DFT results

HSE06+D3(BJ) gives TiPt3S3Se5 (Pm) (on the lattice of ZrPt3S3Se5) a theoretical bandgap energy of 0.36 eV.
BEEF-vdW predicts that Ti3MoRu2 (Cmmm, No. 65) has a theoretical bandgap energy of 0.00 eV.
HSE06 predicts that ZnAg2SiTe4 (I-42m, No. 121) has a theoretical bandgap energy of 0.93 eV.
HSE06 predicts that Sr2FeO3 (Immm) (remark: doubtful) has a theoretical bandgap energy of 1.68 eV.